Simulation summary

r²SCAN gives BaGe2P2 (space group P42mc) a bandgap (r2SCAN, SOC not included) of 0.87 eV.

r²SCAN+rVV10 predicts that KYZnCl₆ (space group P3̄1c) has a magnitude of the Cl quadrupole coupling constant of 11.3 MHz and a highest nuclear quadrupole resonance frequency of chlorine of 6.39 MHz.